Computed values

dried amorphous SiO2, with strained, exposed Si and 1.4 free OH per nm², reaction O-H* + InMe3 → O-InMe2* + CH4 (first ligand exchange), 1.45 nm² surface cell
functional: HSE06-D3(BJ)//r2SCAN+rVV10 with a CCSD(T) cluster correction
remark: not checked against measurements; one patch of a glass that a learned potential made
overall reaction energy ΔE (isolated reactants → isolated products): -1.76 eV
energy of the adsorbed products relative to the separated reactants, prior to desorption: -1.91 eV
gaseous product desorption energy: 0.15 eV